DFT results

With r2SCAN meta-GGA, we obtain for Ti3AlC (Pm-3m, cubic) (ε_[110] = +1.5%, uniaxial) a lowest Γ-point phonon frequency excluding acoustic modes (imaginary reported as negative) of 216.3 cm-1.